First-principles data

r2SCAN meta-GGA predicts that intermetallic Y₆Ni₂₃ (Fm3̄m, cubic) (species: H2) has an energy release (−ΔE) on reactive uptake of H₂ of 1.45 eV per molecule and a first-step gravimetric H₂ capacity of 0.15 %.

r2SCAN meta-GGA predicts that Sr3Ca3RhPd2 (P-62m) (species: H2 O2) has an energy release (−ΔE) on reactive uptake of H₂ of 1.90 eV per molecule, a first-step gravimetric H₂ capacity of 0.14 %, an energy release (−ΔE) on reactive uptake of O₂ of 12.42 eV per molecule and a first-step gravimetric O₂ capacity of 1.1 %.

r2SCAN meta-GGA gives La2PdGa (Imma) (species: H2 O2) an energy release (−ΔE) on reactive uptake of H₂ of 1.91 eV per molecule, a first-step gravimetric H₂ capacity of 0.15 %, an energy release (−ΔE) on reactive uptake of O₂ of 11.87 eV per molecule and a first-step gravimetric O₂ capacity of 1.8 %.